Simulation summary

compound  space group  functional  result
francium thallium chloride (Fr4TlCl5)  I4  r2SCAN+rVV10 shifted to the HSE06 gap  static refractive index n(0) 1.70; high-frequency dielectric constant 2.89; index of refraction at 589 nm 1.73; birefringence in the long-wavelength limit 0.002; birefringence at 589 nm 0.004; ν_d 33
intermetallic La2Co4GaAl  P-3m1  r2SCAN meta-GGA  ε_2^inter(3 eV) 12; ε_2^inter(5 eV) 6.3
yttrium scandium nitride (YSc2N)  R-3m  r2SCAN meta-GGA  yttrium electric field gradient (V_zz) -13.9 ×10²¹ V/m²; Y-site field-gradient asymmetry parameter 0.00; scandium electric field gradient (V_zz) -0.01 ×10²¹ V/m²; nitrogen electric field gradient (V_zz) 0.09 ×10²¹ V/m²; N-site field-gradient asymmetry parameter 0.00; unsigned quadrupole coupling constant (QCC) of N 0.046 MHz
BiMnO(PO4)  P-1  HSE06 hybrid DFT  max abs(m) in Mn atomic spheres 4.22 μB
Ti2VO2(PO4)2  P21/c  r2SCAN+U  average vanadium spin moment with its induced spin polarisation included 3 μB
intermetallic SrZnAl  C2/m  r2SCAN meta-GGA  unsigned quadrupole coupling constant (QCC) of Zn 7.73 MHz; highest-frequency Zn NQR line 2.12 MHz; aluminum electric field gradient (V_zz) 1.38 ×10²¹ V/m²; Al-site field-gradient asymmetry parameter 0.31; unsigned quadrupole coupling constant (QCC) of Al 4.89 MHz; highest-frequency Al NQR line 1.44 MHz
FeIn2SbO7  Imma  r2SCAN+U  atomic volume 11.6 Å³/atom
strontium calcium copper selenide (SrCaCuSe3)  Cmcm  r2SCAN+rVV10  reflectance at a wavelength of 450 nm 16 %; reflectance at a wavelength of 550 nm 11 %; reflectance at a wavelength of 633 nm 6 %; reflectance at a wavelength of 650 nm 6 %
barium nickel antimonide (BaNiSb2)  Cmcm  r2SCAN+rVV10  DOS(E_F) (with SOC) 0.35 per eV per atom
hafnium selenide (Hf2Se3)  P21/m  r2SCAN meta-GGA  CIELAB lightness 54; CIELAB a* (+ red, − green) 5; b* -10; CIELAB chroma 11
intermetallic Mg3Rh4Bi  R-3m  r2SCAN meta-GGA  atomic volume 15.7 Å³/atom
intermetallic La2Mg4RhCu  Amm2  r2SCAN meta-GGA  electron occupation of the 3d subshell per copper atom 9.8; E_F-referenced center of mass of the occupied Cu 3d partial DOS -3.22 eV
PaCm2O6  Immm  r2SCAN meta-GGA  Pa local moment 0.05 μB; magnetic moment per Cm site 6.16 μB
lanthanum cobalt tin oxide (La2CoSnO6)  P21/c  r2SCAN+U  first-neighbor distance r(Sn–O) 2.06 Å; first-neighbor distance r(Co–O) 2.12 Å; first-neighbor distance r(La–O) 2.40 Å
Cd(SH)Br  P63mc  r2SCAN+rVV10  electron effective mass in the ab plane 0.25 m₀; conduction-band effective mass along c 0.34 m₀
AmBrCl2  Pm  r2SCAN+rVV10 shifted to the HSE06 gap  static refractive index n(0) 2.09; high-frequency dielectric constant 4.38; index of refraction at 589 nm 2.32; birefringence in the long-wavelength limit 0.163; birefringence at 589 nm 0.362; direct-transition absorption onset at α = 1 × 10⁴ cm⁻¹ 2.49 eV